Computed values

Cd5Zn3S7Se [P3m1], neutral Cd vacancy (site 3 of 5), 48-atom cell, from the pure elements by PBEsol → defect formation enthalpy ΔH$_{f}$ 3.70 eV
Sc4GaAl3N8 [Cm], Mg substituting for Sc (site 4 of 4), 1 in 8 by r²SCAN → calculated widest band gap in the vicinity of the Fermi level 2.771 eV, calculated occupied-unoccupied gap 0.000 eV
W2MoVSe8 [Pmm2], Sb substituting for W (site 2 of 2), 1 in 4 by vdW-DF2 → density of states within about 0.4 eV of the Fermi energy 0.558 states/eV per atom
Ba$_{5}$Pd$_{2}$Sn [Fmmm, #69], barium-site strontium (site 3 of 3), substitution level 1/20 by PET-OMat-S (machine-learned potential) → substitution energy E$_{sub}$ -0.06 eV
LaY$_{4}$Se$_{5}$ [R$\bar{3}$m, #166], (11$\bar{2}$0)-oriented surface, 8.1 Å slab by r2SCAN+D3(BJ) → surface energy σ 1.14 J/m2
BaMg$_{2}$AgZn [I4mm, #107] by r²SCAN → density of states within about 0.4 eV of the Fermi energy 0.631 states/eV per atom
ScAlTiO$_{5}$ [Cmc2$_{1}$, #36], oxygen-site phosphorus (site 1 of 5), substitution level 1/30 by HLE17 → M$_{tot}$ per cell 1 Bohr magnetons, largest on-site spin moment 0.459 Bohr magnetons
Al2AsSb [R-3m] by PBEsol → average volume per atom 20.5 Å^3/atom
Ga3N2As [P3m1] by r²SCAN → density of states within about 0.4 eV of the Fermi energy 0.080 states/eV per atom
TaTe4I [P-1], sheet, 1 layer by rVV10 → EA 4.66 eV
ordered Mg$_{0.125}$Cd$_{0.125}$Zn$_{0.75}$S [P$\bar{4}$2m, #111], neutral zinc vacancy (site 2 of 3), 32-atom simulation cell by PBEsol (remark: doubtful: the moment doesn't fit the electron count, so bands are partly filled on this k-mesh) → M$_{tot}$ per cell 0.617 Bohr magnetons, largest on-site spin moment 0.090 Bohr magnetons
Pt$_{3}$Zn$_{2}$, (0001)-oriented slab, ~11 Å thick ({111} of the parent cubic lattice), outermost Pt replaced by Ni by LDA+SOC → workfunction 4.95 eV